DFT results

Q: What does B3LYP give for Ba2SiTeSe3 in #11?
A: The computed minimum direct band gap is 3.094 eV.

Task: estimate the AK13 result for C24H16N2 in #14.
Answer: computed minimum direct band gap 2.033 eV

Task: estimate the HSE06 result for ordered Sc0.625Ga0.375N in #21.
Answer: computed minimum direct band gap 2.226 eV and energy difference ΔE with respect to the P2/m ordered configuration 8.889 meV atom⁻¹

Task: estimate the PBE0 result for bismuth(III) telluride in #164 (+2% (0001) biaxial strain).
Answer: computed minimum direct band gap 1.513 eV
Measurements on unstrained Bi2Te3 (R-3m) find a smallest direct gap of 0.18 eV.

Task: estimate the DD-PBE0+SOC result for Ga2B4N3As3 in #38.
Answer: computed minimum direct band gap 1.499 eV

Q: What does HSE06 give for SbAs3S4Te2 in Cm (on the lattice of SbGa3S4Te2)?
A: The computed minimum direct band gap is 1.105 eV and the hole effective mass (harmonic mean over directions) is 0.818 m₀.

Task: estimate the LDA result for TiGeO4 in #82.
Answer: computed minimum direct band gap 4.141 eV

Task: estimate the GW (G0W0 from HSE06) result for B6P5As in #8.
Answer: computed minimum direct band gap 2.235 eV